Simulation summary

We ran DD-PBE0 on HSE06 geometries on titanium-site ruthenium in antiferrodistortive STO (charge +2, spin 1, about C1 symmetry, nucleus: Sr with 12 O at 2.65 to 2.86 Å, 3.4 Å from the atom with the most spin) (remark: some of the distortion may be the host's own; the isotropic part lacks core polarization) and found that its a_iso(⁸⁷Sr) is -0.87 MHz and its axial part (A∥ − A_iso)/2 of the ⁸⁷Sr hyperfine interaction is -0.20 MHz.
We ran DD-PBE0 on HSE06 geometries on the niobium–strontium complex (Nb_Zr–Sr_Zr) in m-zirconium dioxide (charge 0, spin 1/2, about C1 symmetry, nucleus: Sr with 7 O at 2.34 to 2.47 Å, part of the defect, 2.38 Å from the atom with the most spin) (remark: this charge is never the stable one; the isotropic part lacks core polarization) and found that its a_iso(⁸⁷Sr) is -15.9 MHz and its axial part (A∥ − A_iso)/2 of the ⁸⁷Sr hyperfine interaction is -5.08 MHz.
We ran PBEsol on HSE06 geometries on the strontium–tungsten complex (Sr_Hf–W_Hf) in monoclinic hafnia (P2₁/c, No. 14) (charge -1, spin 1/2, about C1 symmetry, nucleus: Sr with 7 O at 2.28 to 2.46 Å, part of the defect, 3.32 Å from the atom with the most spin) (remark: the isotropic part lacks core polarization) and found that its a_iso(⁸⁷Sr) is -2.09 MHz and its axial part (A∥ − A_iso)/2 of the ⁸⁷Sr hyperfine interaction is -0.30 MHz.
We ran HSE06 hybrid DFT on N on O's site next to Sr on Hf's site in HfZrO4 (Pc) (polar orthorhombic phase, Hf and Zr in alternate (001) planes, charge +2, spin 1/2, on the O site with 2 Hf and 1 Zr at a mean 2.11 Å, about C1 symmetry, nucleus: Sr with 7 O at 2.26 to 2.79 Å and 1 N at 2.53 Å, part of the defect, 2.53 Å from the atom with the most spin) (remark: the isotropic part lacks core polarization) and found that its a_iso(⁸⁷Sr) is 1.80 MHz and its axial part (A∥ − A_iso)/2 of the ⁸⁷Sr hyperfine interaction is -0.57 MHz.